- hexagonal Hf-Ni-Al compound HfNiAl (P-62m), r2SCAN structure: HSE06 + Boltzmann transport with a constant mean free path (remark: not checked against measurements) orbital MR (B ⊥ I, Bλ = 100 T nm, three-axis average) 1.5 %, orbital MR (B ⊥ I, Bλ = 1000 T nm, three-axis average) 52 %, longitudinal orbital MR (three-axis average, field × mean free path = 100 T nm) 0.57 %, longitudinal orbital MR (three-axis average, field × mean free path = 1000 T nm) 16 %